Calculated properties

Compound & Case & Method & Remark & Stable charge with the Fermi level at the VBM of Si [e] & Stable charge with the Fermi level at the CBM of Si [e] \\
\hline
near-interface Si dangling bond with three O neighbours in SiO$_2$/Si(110) (model 2) & z = 3.5 Å into amorphous SiO$_2$, with z = 0 at interface 1 & r2SCAN & one site in one model; shallow levels aren't counted & 1 & 0.00 \\